First-principles data

4H-SiC (P6_3mc, no. 186), As-Cl pair (As_{Si}–Cl_{C}), on the hexagonal C and hexagonal Si sites, magnetic moment 0 μB in the +2 charge state and 1 μB in the +1 state, metastable configuration at charge +2 by DFT-HSE06 (remark: depends on the cell's size) → mass-weighted displacement ΔQ between the charge states (+2/+1) 1.38 amu^½ Å, largest displacement of an atom between the charge states (+2/+1) 0.24 Å
Co_2/Si(100)-(2×1) with each dimer capped by one OH and one H, all OH groups lying along one side of the row, lowest-energy configuration found, surface reaction allowed by r2SCAN+rVV10 (remark: an atom lies within the surface; it reacts with the surface, and a lower structure may well be missing) → shortest Co-Co distance within the cluster 2.61 Å, shortest distance to a surface H atom 1.73 Å, net Bader charge on the cluster -0.64 e, net Hirshfeld spin moment on the cluster 1.8 μB, adhesion energy against the free cluster frozen in this shape (positive if bound) 5.28 eV
zinc-blende SiGe (F-43m), vanadium (V, which isn't a vacancy) on Si's site, an ordered alloy, charge -1, spin 1, about Td symmetry, nucleus: Si with 4 Ge at 2.39 to 2.40 Å, 7.87 Å from the atom with the most spin, mean of 12 alike by DFT-HSE06 → net spin on the atom (in its Voronoi cell) -0.003 electrons, net p spin on the atom (in its PAW sphere) -0.001 electrons
bare (001) surface of monoclinic HfO2, F atom (in ClF; bonded to Cl) of reacted ClF3 (split into ClF (on O) and 2 × F (on Hf)), surface concentration Γ = 0.95 nm⁻² by PBEsol ΔSCF on r2SCAN+rVV10 geometries (remark: not checked against measurements; the surface is metastable, as it has a lower form; other products may be lower; less sure, as electrons probably drifted into a level that the hole pulls down) → core-level F 1s binding-energy shift (relative to F bonded to Cl in gaseous ClF3, a mean over 3 such atoms) -3.24 eV
clean (110)-oriented In0.5Ga0.5As surface, O atom (bonded to O, and to Ga of the surface) of intact adsorbed O3, surface concentration Γ = 0.69 nm⁻² by r2SCAN ΔSCF on r2SCAN+rVV10 geometries (remark: not checked against measurements; the alloy is an ordered stand-in; at best metastable, as a reacted form is lower) → initial-state part of the O 1s shift (relative to O bonded to O in gaseous O3) -2.60 eV
gas-phase protolysis Ni(EtCp)2 + HI → Ni(EtCp)I + EtCpH, EtCpH: 1-ethylcyclopentadiene by PW6B95-D3(BJ)//ωB97X-D3(BJ) (remark: the same calculation in ωB97M-V missed its lab check on activation energies) → activation enthalpy at 298 K (from separated reactants, triplet path) 43.6 kJ/mol
single zirconium adatom on the clean tantalum-terminated (0001) surface of θ-TaN by rev-vdW-DF2 → distance to the nearest Ta atom (at its lowest site) 2.81 Å, height above the clean surface's outermost atom (at its lowest site) 2.18 Å, Bader charge (at its lowest site) 0.47 e, magnitude of its Hirshfeld spin moment (at its lowest site) 1.12 μB
polar orthorhombic (Pca21) ZrO2 with Mg on 3.12% of the cation sites, compensating vacancies on 1.56% of the O sites and uncompensated vacancies on 1.56% of the O sites, stress-free, one quasi-random Zr31MgO62 cell by DFT-PBEsol (remark: not checked against measurements) → lattice constant a 5.242 Å, lattice constant b 5.045 Å, lattice constant c 5.075 Å
α-Ga2O3 (R-3c, no. 167), Re at the Ga position by r2SCAN with HSE06 band edges (remark: spin-orbit coupling matters here, and is left out; less sure for a partly filled d or f shell; the host's gap may be too narrow) → transition level above valence band (+3/+2) 1.81 eV, transition level below conduction band (+3/+2) 2.83 eV, transition level above valence band (+2/+1) 2.29 eV, transition level below conduction band (+2/+1) 2.35 eV
amorphous In-Ga-Zn-O (In:Ga:Zn = 1:1:4), In atom (neighbours O at 2.03, 2.15, 2.19 and 2.25 Å; H at 1.78 Å; nearest metal Zn at 3.00 Å; 1.78 Å from the defect) at an O vacancy holding two H (charge 0; as two H on metals; the missing O was bonded to 1 In, 1 Ga and 2 Zn; nearest metals Ga at 1.8 Å, Zn at 2.1 Å, In at 2.4 Å, Zn at 2.6 Å and Ga at 3.3 Å) by HSE06 ΔSCF on r2SCAN geometries (remark: not checked against measurements; a learned potential made the glass) → core-level In 3d binding-energy shift (relative to its element's mean in the defect-free film) 0.15 eV
Pt(MeCp)Me3 adsorbed on bare Cu2O(111), coverage 0.81 per nm², intact by HSE06-D3//r2SCAN+rVV10 (remark: not checked against measurements; partly dissociated, with a bond stretched by over 18%) → adsorption energy (negative if bound) -1.90 eV
5-atom In cluster on β-Si3N4(10-10) with 4.5 NH2 and 4.5 NH per nm², putative global minimum, unreacted with the surface by DFT-PBEsol (remark: the same calculation in r2SCAN+rVV10 missed its lab check) → binding energy per atom against isolated adatoms (positive if bound) 1.01 eV, binding energy per atom against free atoms (positive if bound) 1.77 eV, energy to split into adsorbed clusters of 3 and 2 atoms 1.88 eV